Within r²SCAN+rVV10, bis(ethylcyclopentadienyl)ruthenium adsorbed on a full inhibitor layer of butanethiol (bound by BuSH → C4H9S* + ½ H2; 5.6 per nm²) on bare TiN(100) (1.78 nm² cell) (remark: not checked against measurements; its electronic state is in doubt; the reference layer relaxed to a lower form) is found to have a ΔE_ads for the molecularly adsorbed state (negative = stable) of -0.49 eV.